- otherwise H-terminated Si(110), band of the Ge-Si stretch of SiH bonded to two Cl and Ge (mixed with the skeletal bend at SiH bonded to two Cl and Ge; one mode per cell) at the reacting site after the step SiH2Cl2(g) → SiHCl2* + H* (at two bonded surface atoms (bare Ge and bare Ge)), cell area 1.3 nm²: r2SCAN+rVV10 (remark: the product may have lower forms) average length of the stretching bonds 2.399 Å, Cartesian IFC between the bonded atoms in the bond direction 7.9 eV/Å², fraction of the band's vibrational character from the assigned motion 63 %
- α-cristobalite SiO2(101) with 4.9 single silanols per nm², band of the symmetric Si-O stretch of O bonded to two Si (mixed with the symmetric Si-C stretch of CH3 bonded to Si; rock of CH3 bonded to Si; one mode per cell) at the reacting site after the step O-H* + SiMe2(NMe2)2 → O-SiMe2(NMe2)* + HNMe2, 1.6 nm² cell: rev-vdW-DF2 (remark: the product may have lower forms) average length of the stretching bonds 1.638 Å